| formula | system | theory | remark | result |
|---|---|---|---|---|
| oxygen vacancy in an O-rich W(110)/a-Al2O3/W(110) stack (6.2 additional O per nm²) | 3.8 Å from the electrode's outer plane at interface 1, in the amorphous Al2O3, at a site bonded to 3 Al, 8.8×10¹³ per cm² | HSE06 | one site in one model; only metastable here; includes a wider rearrangement of the stack; not checked against measurements | defect formation energy at the electrode Fermi level, referenced to O2 molecules 6.42 eV; O scavenging energy with the electrode interior taking up this site's O interstitially (negative = energy gain) 7.18 eV; interface segregation energy of O from this site, nearer interface (negative if favourable) 2.24 eV |
| C on O's site in a stack of amorphous HfO2 between TiN(001) electrodes with 5.2 more O per nm² | in the electrode's outer plane at interface 1, at a site bonded to 1 Hf + 1 Ti, 8.6×10¹³ per cm² | PBEsol | one site in one model; the defect moves or rebonds away from this site; includes a wider rearrangement of the stack; not checked against measurements | energy of formation with respect to graphite and isolated O2 molecules, with the Fermi level set by the electrode 5.39 eV |
| O interstitial in an Ru(0001)/amorphous HfO2/Ru(0001) stack | 1.5 Å from the electrode's outer plane at interface 2, 10.5×10¹³ per cm² | r2SCAN | one site in one model; not checked against measurements | defect formation energy at the electrode Fermi level, referenced to O2 molecules -3.27 eV |
| O vacancy (V_O) in an MIM stack of amorphous Al2O3 with TaN(001) electrodes, 4.8 more O atoms/nm² | 3.7 Å from the electrode's outer plane at interface 2, in the amorphous Al2O3, at a site bonded to 3 Al, 8.0×10¹³ per cm² | HSE06 | one site in one model; includes a wider rearrangement of the stack; not checked against measurements | defect formation energy at the electrode Fermi level, referenced to O2 molecules 5.47 eV; O scavenging energy with the electrode interior taking up this site's O interstitially (negative = energy gain) 5.00 eV; interface segregation energy of O from this site, nearer interface (negative if favourable) 2.66 eV |